First-principles data

| compound | space group | functional | B0 [GPa] |
|---|---|---|---|
| Al1 Mg6 Sb1 Te7 Zn1 | Pmn21 | r2SCAN+rVV10 | 42 |
| O3 Sb1 Sc1 | Pnma | r²SCAN | 139 |